Computed values

| compound | space group | case | theory | remark | E_f [eV] |
|---|---|---|---|---|---|
| K2P3 | Fddd | neutral P vacancy defect (site 1 of 2), K-rich case, periodic cell with 40 atoms | r²SCAN+D4 | - | 0.49 |
| ZrTi4Se10 | P-3m1 | neutral Ti vacancy (site 1 of 2), 45-atom cell, from the pure elements | r²SCAN | doubtful: it includes the strain energy of another functional's geometry | 6.65 |
| K2SnSe3 | P-1 | neutral Se-on-Sn antisite, 36-atom cell, from the pure elements | GGA-PBEsol | - | 1.92 |
| Zr5V2C2N5 | P1 | neutral N vacancy (site 5 of 5), 28-atom cell, from the pure elements | r²SCAN+rVV10 | doubtful: the cells may differ in a second way, such as a distortion that only some of them made, so their differences needn't come from the stated change | 3.98 |